[DFT (PBEsol)] Hf2MnIr in Fm-3m, Cu substituting for Ir, 1 in 8: cell length a = 6.356 Å, ⟨dNN⟩ (dopant site, 8-fold coordination) = 2.724 Å, ΔV/V (per-atom volumes) = -0.293 %
[HSE06 hybrid DFT] RuIr2Si2 in P-3m1, #164, Pd-on-Ir substitution, on 1 of 12 sublattice sites: electronic DOS in a window of about ±0.4 eV centered on the Fermi energy = 0.313 states/eV per atom
[PBEsol+U] CuGaW2O8 in C2/c, #15, Zn-on-Ga substitution, on 1 of 4 sublattice sites: total magnetization of the cell = 1 μB, largest local spin magnetic moment μ_spin = 0.278 μB
[TPSS] Ca2ScAgTe4 in P2/m, #10: mean atomic volume = 29.5 Å³ per atom